Simulation summary

At the r2SCAN+rVV10 level, Ge2SbS3 (space group No. 11) (absolute temperature 300 K) shows a phonon frequency below which 50% of the heat is carried for a grain size of 100 nm of 60 1/cm and a phonon frequency below which 90% of the heat is carried for a grain size of 100 nm of 130 1/cm. According to r2SCAN+rVV10, TbAgTe2 (space group No. 113) has a vib. free energy (50 K) of 15 meV/atom, a vib. free energy (100 K) of 7 meV/atom, a vib. free energy (200 K) of -26 meV/atom, a vib. free energy (298 K) of -70 meV/atom, a vib. free energy (600 K) of -251 meV/atom and a vib. free energy (1000 K) of -550 meV/atom.